NH$_{2}$_Se defect in free-standing single-layer 2H-WSe$_{2}$ by r2SCAN+rVV10 (remark: not checked against measurements) -> formation energy when neutral (from N2 gas, H2 gas and solid Se) 1.11 eV
Al(C$_{2}$H$_{5}$)$_{3}$* dissociation to Al(C$_{2}$H$_{5}$)$_{2}$* and C$_{2}$H$_{5}$* on the Al-terminated θ-CuAl$_{2}$(001) surface at a precoverage of 6.2 C$_{2}$H$_{5}$ nm⁻², lateral cell area: 1.46 nm² by RPBE//rev-vdW-DF2 (remark: the surface itself rearranges; the layer rearranges into a higher form than its reference, and a lower one may exist; it binds differently on the clean surface) -> difference in gas-referenced transition-state energy between the covered and clean surfaces (covered − clean) 4.57 eV